Computed values

r2SCAN+rVV10 gives BeCdSi₂P₄ [I-4] a density of 3.34 g/cm³, an energy above competing phases of 46 meV/atom and a cohesive energy of 3.95 eV/atom.